| crystal | space group | case | method | remark | resistivity at 300 K [μΩ cm] |
|---|---|---|---|---|---|
| MoRuTaW | P4mm, #99 | - | DFT (r2SCAN) | - | 44.2 |
| Rh4Ti | I4/m, #87 | - | DFT-PBEsol | - | 24.7 |
| Rh2AgIn3 | P4/mmm | - | DFT (r2SCAN) | - | 16.1 |
| Ag3LaPt2 | P6/mmm, #191 | - | DFT-PBEsol | - | 11.1 |
| Al2Cu2NiRhTa2 | P-4m2, #115 | - | DFT (r2SCAN) | - | 49.0 |
| AgScYZn | P4mm, #99 | - | DFT (r2SCAN) | doubtful | 40.9 |
| trigonal BaSi2 | - | -1.6% [11-20] uniaxial strain | DFT (r2SCAN) | - | 31.9 |
| Al4N2PSb | Pm, #6 | +0.5% [001] uniaxial strain | DFT-PBEsol | doubtful | 112.9 |